monoclinic HfO$_2$(10-1) with a fcc Rh(100) overlayer / r2SCAN+rVV10 with HSE06 band edges (remark: this method failed a lab check: a barrier's change between two metals on one substrate) / E$_c$ − E$_F$ at the interface 2.56 eV / E$_F$ − E$_v$ at the interface 3.10 eV
bcc Ta(100)/tetragonal WSi$_2$(001) stack / r2SCAN+rVV10 / ideal work of separation (W$_{sep}$) 5.21 J/m^2 / minimum interfacial distance 2.69 Å / ΔΦ (Ta relative to WSi$_2$) -0.345 eV
I4/mmm In(101) on P42/mnm MoO2(101) / r2SCAN+rVV10 / ideal work of separation (W$_{sep}$) 1.09 J/m^2 / minimum interfacial distance 2.43 Å
body-centered tetragonal In(110)/monoclinic YTaO$_4$(11-1) stack / r2SCAN+rVV10 (remark: this method failed a lab check: work of separation) / ideal work of separation (W$_{sep}$) 0.403 J/m^2